Simulation summary

r²SCAN+rVV10 on rescaled r²SCAN geometries run on V2AlC in P63/mmc, neutral C vacancy, removed C referred to the pure element (remark: not checked against measurements) finished: formation enthalpy = 2.7 eV